DFT results

compound	symmetry	system	method	remark	result
corundum Al$_2$O$_3$	#167	V$_{\mathrm{Al}}$-mediated La$_{\mathrm{Al}}$ diffusion, q=-3	HSE06	The lowest form has the vacancy as far from the guest as the definition allows, so they may repel, and be kept together only by the definition	migration barrier in all three dimensions 2.67 eV; highest transition state energy for dopant hopping 2.48 eV
orthorhombic YF$_3$	-	B hopping between interstitial positions, q=-1, unpaired electrons: 2	RPA+ on HSE06's orbitals	In HSE06 the form with 0 unpaired electrons is 0.13 eV lower, and its own barrier is 1.29 eV; this method missed its lab check	migration energy barrier E$_m$ within the (1 0 0) plane 1.06 eV
garnet Y$_3$Al$_5$O$_{12}$	-	B hopping between interstitial positions, q=+3	CCSD(T) embedded in RPA+	this method missed its lab check	migration energy for three-dimensional diffusion 1.32 eV
bixbyite Sc$_2$O$_3$	#206	K hopping between interstitial positions, q=+1	r2SCAN	-	migration barrier in all three dimensions 2.00 eV
LiTaO3	R3c	F migration by the vacancy mechanism, rhombohedral, on O's site, paired with a vacancy of O, charge +1	HSE06	-	migration energy barrier E$_{mig}$ (for transport at least along [1 2 -1]) 2.11 eV; highest transition state energy for dopant hopping 2.11 eV
ZrO2	-	Al migration by the vacancy mechanism, monoclinic, on Zr's site, paired with a vacancy of Zr, charge -5	HSE06	The guest and the vacancy have formal charges of one sign, so they may repel, and be kept together only by the definition; this method missed its lab check	energy barrier to migration along [0 0 1] 2.05 eV
BN	-	Mg migration by the interstitial mechanism, hexagonal, charge +2	HSE06	this method missed its lab check	migration energy barrier E$_m$ within the (0 0 1) plane 0.85 eV
bulk 2H-MoS$_2$	-	N hopping between interstitial positions, q=-1	RPA+ on r²SCAN's orbitals	this method missed its lab check	migration energy barrier E$_m$ within the (0 0 1) plane 2.58 eV
polar orthorhombic HfO$_2$	#29	S hopping between interstitial positions, q=+2	HSE06	-	migration energy (E$_m$) parallel to [0 0 1] 1.25 eV
4H-SiC	-	Ge hopping between interstitial positions, q=+2	RPA+ on r²SCAN's orbitals	this method missed its lab check	migration energy barrier E$_m$ within the (0 0 1) plane 2.07 eV
α-quartz SiO$_2$	-	Ag hopping between interstitial positions, q=+1	HSE06	this method missed its lab check	energy barrier to migration along [0 0 1] 0.06 eV
tetragonal SnO	#129	Ge hopping between interstitial positions, q=+2	r2SCAN	-	2D migration barrier in the (0 0 1) plane 0.65 eV; upper bound on the 3D migration barrier 1.37 eV
MgO	-	P migration by the interstitial mechanism, rock-salt, charge +3	CCSD(T) embedded in RPA+	this method missed its lab check	migration energy for three-dimensional diffusion 1.94 eV
AlN	P63mc	K migration by the interstitial mechanism, wurtzite, charge +1	HSE06	r2SCAN's barrier changed by +0.34 eV from the smaller supercell to the larger, so it may not be converged in the cell's size	2D migration barrier in the (0 0 1) plane 0.94 eV
La$_3$CuSiSe$_7$	#173	migration of the Cu vacancy, ion charge: 1, path: the easiest	r²SCAN+rVV10 on a learned potential's paths	-	migration energy 0.57 eV
rutile TiO$_2$	#136	V$_{\mathrm{Ti}}$-mediated Si$_{\mathrm{Ti}}$ diffusion, q=-4	HSE06	-	migration barrier in all three dimensions 1.68 eV; highest transition state energy for dopant hopping 1.63 eV
CdTe	-	Na hopping between interstitial positions, q=+1	r2SCAN	this method missed its lab check	migration energy for three-dimensional diffusion 0.59 eV
Si	Fd-3m	Ga migration by the interstitial mechanism, diamond-cubic, charge +1	r2SCAN	-	migration barrier in all three dimensions 1.33 eV
rock salt SrTe	-	migration of the Te vacancy, q=+2	HSE06	not checked against measurements	1NN hop barrier (d = 4.74 Å) 1.66 eV
zinc blende ZnS	-	P hopping between interstitial positions, q=-1	RPA+ on HSE06's orbitals	this method missed its lab check	migration energy for three-dimensional diffusion 0.82 eV
wurtzite ZnO	P63mc	Zn migration by the interstitial mechanism, charge: 2, path: the easiest	r²SCAN on a learned potential's paths	-	migration energy 0.33 eV
GaN	P63mc	Y migration by the vacancy mechanism, wurtzite, on Ga's site, paired with a vacancy of Ga, charge -3	HSE06	-	2D migration barrier in the (0 0 1) plane 2.51 eV; highest transition state energy for dopant hopping 0.36 eV
In2O3	-	Si migration by the interstitial mechanism, bixbyite, charge +4	HSE06	this method missed its lab check	migration energy for three-dimensional diffusion 2.54 eV
tetragonal SrTiO$_3$	-	Al hopping between interstitial positions, q=+3	r2SCAN	this method missed its lab check	migration energy for three-dimensional diffusion 0.42 eV